Simulation summary

With ωB97M-V/SMD//B3LYP-D4 with no outer waters, we obtain for [Cu(C₇H₅O₃)(OH)]− in water (linear, singlet, ligand bound by 1 carboxyl O, protonated at phenolic O; ligand, in any protonation state: salicylate) a Wiberg bond order from Cu to the ligand's carboxyl O of 0.23 and a Wiberg bond order from Cu to hydroxide of 0.30.